Compound; Case; Functional; Remark; Result
clean Si(001)-2×1, strained by +3.0% in its plane; "reaction Al (second layer) + Si (top layer) → Al (top layer) + Si (second layer) (direct exchange between the top two layers; the two bonded atoms swap places directly, with no adatom or vacancy to help), 2.51 nm² cell"; r2SCAN+rVV10; "a bare dimer is flat rather than buckled in some state; its electronic state is in doubt; on this stretched face a flat dimer may be lower"; zero-point correction to the activation barrier (from an intermediate) -0.04 eV
isolated Sb adatom on an unsupported 1T-SnS2 monolayer; -; DFT-HSE06; such sites, shapes and spins missed their lab check; "net magnetic moment from spin at q = +2 1 μB; nearest-neighbor distance of the Sb atom (to S) in the +2 charge state 2.45 angstrom; z(Sb) − z(outer atomic plane), charge state q = +2 1.83 angstrom; atomic charge of Sb by Bader partitioning, total charge +2 1.05 e; net magnetic moment from spin at q = +1 0.0 μB; nearest-neighbor distance of the Sb atom (to S) in the +1 charge state 2.63 angstrom"
As in place of one Si atom in the top plane of the Mo/Si-terminated tetragonal MoSi2(110) surface; -; rev-vdW-DF2; -; "vertical position of As above the clean surface's outermost atoms 0.34 angstrom; displacement Δr of As from its nominal lattice site 0.34 angstrom; d_min(As–Si) 2.62 angstrom; d_min(As–Mo) 2.63 angstrom; QTAIM charge of As -0.43 e; largest atomic displacement in the host lattice 0.12 angstrom"
wurtzite AlN with Y on 16.7% of the cation sites, with the dopants filling adjacent basal planes in turn; stress-free, Al40Y8N48 cell; DFT-r2SCAN; -; "κ⊥ (static, perpendicular to c, fixed strain) 9.63; εzz (static, z ∥ c) at constant strain 10.14"
low quartz (SiO2); nitrogen–carbon complex (NO–CSi), charge 0, spin 1/2, about C1 symmetry, nucleus: C with 3 O at 1.39 Å and 1 N at 1.43 Å, part of the defect, 1.43 Å from the atom with the most spin; DFT-HSE06; -; "isotropic HFCC for ¹³C -29.2 MHz; axial component b of the carbon-13 hyperfine tensor (A∥ = a + 2b) 2.16 MHz; spin density integrated over the atom's Voronoi cell -0.007 electrons; s contribution to the site's PAW-sphere spin magnetisation -0.004 electrons; p-orbital spin population in the atom's PAW sphere -0.017 electrons"
adsorbate-free α-Al2O3(0001); ordered monolayer of the alcohol C12H26O (R-OH → RO* + H*, R = dodecyl, H* on a surface anion), 5.11 molecules/nm², 1 per cell; rev-vdW-DF2; -; "gauche defect count of the molecular tails 0 per cell; number of adsorbate–surface bonds averaged over the molecules 1 per molecule; molecule–substrate bond length d(O–Al) 1.71 angstrom"
elementary step WO2F* + * → WO2* + F* on W(110); -; harmonic transition-state theory on r2SCAN+rVV10//rev-vdW-DF2; the same calculation in rev-vdW-DF2 missed its lab check on barriers; "log10(k1/s⁻¹), forward step, T = 200 °C -1.4; log10(k1/s⁻¹), forward step, T = 300 °C 1.0; log10(k1/s⁻¹), forward step, T = 400 °C 2.7; common logarithm of the rate constant of the back reaction in s⁻¹ per site, at 300 °C and unit coverages 2.7"
amorphous In-Zn oxide (In:Zn = 2:1); "O atom (bonded to 1 In and 2 Zn; 1.71 Å from the defect) at interstitial H (charge -1; as a hydroxyl; nearest metals In at 2.6 Å, Zn at 2.7 Å, In at 2.7 Å, In at 2.7 Å and Zn at 2.8 Å)"; HSE06 on r2SCAN geometries; "such values missed their lab check; a learned potential made the glass; it may ionize in a larger cell; metals trap two of the electrons, and in HSE06 such forms are almost never as stable as charge +1"; ¹⁷O C_Q 3.86 MHz
(0001) facet of LaF3; reaction La* + 3 F* + CO(g) → La vacancy + LaF3(CO)(g) at a top La atom (originally bonded to 9 F), periodic surface cell, 1.33 nm² in area; rev-vdW-DF2//r2SCAN+rVV10; not checked against measurements; energy of the overall reaction per atom removed 5.01 eV
interstitial O2 molecule in amorphous In-Ga-Zn oxide (In:Ga:Zn = 5:1:6); at a site beside a void where it rests at charge 0 as a triplet O2 molecule, with O bonded to Zn at 2.33 Å, and O bonded to In at 2.56 Å, Fermi level at the conduction band minimum, against O2 gas; DFT-HSE06; "a learned potential made the glass; not checked against measurements, and a related check on crystals missed; without dispersion; one site in one model"; "formation energy in charge state 0 1.52 eV; formation energy in charge state -2 0.52 eV"
GaAs(110) fully covered with Ga-OH and As-H groups (one OH per top Ga, one H per top As); -; PBEsol ΔSCF on r2SCAN+rVV10 geometries; "its lab check passed, but had no case like this; the surface is metastable, as it has a lower form; its calibration, in a metal, may not carry over"; "vacuum-referenced Ga 2p3/2 XPS binding energy of the interior component at a depth of roughly 5 Å (calibrated to a single measured peak) 1121.65 eV; vacuum-referenced As 3d5/2 XPS binding energy of the interior component at a depth of roughly 5 Å (calibrated to a single measured peak) 45.85 eV"
the gas-phase reaction NbCl5 + SiH4 → NbHCl4 + SiH3Cl; -; ωB97M-V//PBE0-D3(BJ); not checked against measurements; "ΔH^‡ at 298 K for one step, referenced to isolated reactants 70.6 kJ/mol; one-step Gibbs free energy barrier at 298 K and 1 bar relative to the separated reactants 111 kJ/mol; one-step Gibbs free energy barrier at 500 K and 1 bar relative to the separated reactants 140 kJ/mol; one-step Gibbs free energy barrier at 700 K and 1 bar relative to the separated reactants 168 kJ/mol"